crystal, symmetry, theory, d_min(Ni–first shell) [angstrom], d_max from Ni to its first coordination shell [angstrom]
hafnium nickel silicide (HfNi3Si4), Pm, r2SCAN, 2.261, 2.553